{"compound": "CsMoO2F3", "space_group": "Imma", "method": "HSE06", "theoretical band gap [eV]": 5.28}
{"compound": "BaCrTeO6", "space_group": "C2", "method": "HSE06, on the structure from r2SCAN, of the electrons alone, at long wavelengths", "birefringence": 0.283, "refractive index": 1.927}
{"compound": "AgCuGa₂Te₂S₂", "space_group": "C2, #5", "method": "HSE06", "theoretical band gap [eV]": 1.39}
{"compound": "Mg6Rh5Cu", "space_group": "Immm", "method": "r²SCAN", "bulk modulus [GPa]": 119}